Computed values

HSE06 predicts that Mg3 S2 Se4 Zn3 in Cm, #8 (uniaxial strain ∥ [010]: +2%) has an atomic volume of 24 Å³/atom.
PET-MAD-S 1.6 (machine-learned potential) gives Al1 Ga1 N3 Y1 in P6₃mc, #186 an atomic volume of 13 Å³/atom.
HSE06 gives CsVP2 in Fd-3m an atomic volume of 32 Å³/atom.
PBEsol predicts that Se5 Sn4 Sr1 in Immm, #71 (uniaxial strain ∥ [010]: -3%) has an atomic volume of 27 Å³/atom.